H₂MnPCO₆ in C2/m, No. 12, Mn-site Pt, substituted fraction x = 1/4 by r²SCAN → total spin magnetic moment of the cell 17 μB, largest on-site spin moment 4.448 μB
FrMnCl₃ in P6₃/mmc, No. 194, Mn-site Bi, substituted fraction x = 1/6 by PBEsol → total spin magnetic moment of the cell 24 μB, largest on-site spin moment 4.390 μB
RbSO₂H in C2/m, No. 12, O-site N (site 2 of 3), substituted fraction x = 1/16 by mBEEF → total spin magnetic moment of the cell 1 μB, largest on-site spin moment 0.507 μB
Ca3SiO in Imma, Cr substituting for Ca (10-fold site), 4.17% Cr by PBEsol (remark: doubtful: the moment doesn't fit the electron count, so bands are partly filled on this k-mesh) → total spin magnetic moment of the cell 4.104 μB, largest on-site spin moment 3.224 μB